Crystal, Space group, System, Method, Vacuum work function [eV]
NiBeP, Pnma, "(101) face, NM calculation", r2SCAN meta-GGA, 4.83
Ti₄VN₄, I4/m, (310) face, r2SCAN meta-GGA, 2.95